layer-doped Pca21 HfO<sub>2</sub> (La cation fraction 12.5%, adjacent cation planes parallel to the ab plane filled in succession, charge compensated by vacancies on 3.12% of the O sublattice), Hf<sub>28</sub>La<sub>4</sub>O<sub>62</sub> cell at its equilibrium lattice parameters by HSE06 (remark: the polar phase is strongly distorted) -> average clamped static dielectric constant 22.8, static relative permittivity ε<sub>r</sub> along the long axis a at constant strain 22.1, strain-clamped static dielectric constant ε<sub>bb</sub> 23.0, clamped static relative permittivity along the polar axis c 23.3
coherent, periodic multilayer of rock-salt-type MgO and ZnO with layers parallel to (001), m = 2, n = 2 alternating cation planes, zero-stress cell, space group P4/nmm, pseudocubic axes with a ≤ b, one domain, 0 K, fixed strain by LDA (remark: not checked against measurements; r2SCAN+rVV10 misses the rise in permittivity seen in real (Be,Mg)O films) -> orientationally averaged static dielectric constant 15.0, static ε<sub>r</sub> normal to the layers 14.0, static κ along the a axis 15.5, static dielectric constant along b 15.5, static dielectric constant along c 14.0